Simulation summary

When a surface Mo atom (bonded to O and 10 Mo, and to O of the adsorbate; 1.1 Å below the adsorbate-free surface's top heavy atom) beside reacted HCOOH (split into CHO2 (on Mo) and H (on O)) on Mo(110) surface with a 1/2 ML (2×1) oxygen overlayer in threefold sites (adsorbed at an areal density of 0.89/nm²) is calculated with RPBE ΔSCF on r2SCAN+rVV10 geometries (remark: other products may be lower), the Mo 3d5/2 core-electron binding energy (CEBE) from EF on a scale anchored to one measured line is 228.23 eV and the Mo 3d5/2 BE shift from the substrate signal is 0.34 eV.